Formula	Space group	Case	Theory	Remark	Result
FeCo2B	Pnma	-	DFT (PBEsol)	-	N(E) within ~0.4 eV of E_F 0.950 states/eV per atom; spin polarization ratio near the Fermi energy -49.91 %; largest single-site spin moment (m_max) 2.268 μB
In2TeSe	R3m	2D form, number of layers: 3	r²SCAN+D3(BJ)	doubtful	ionization potential (IP) 5.0 eV
TiSi	Cmmm	(010) surface, 14.6 Å film	DFT (PBE)	-	N(E) within ~0.2 eV of E_F 0.688 states/eV per atom
SnGeSe2	Pmc21	2D form, number of layers: 2	DFT-LDA	doubtful	electron affinity χ 4.2 eV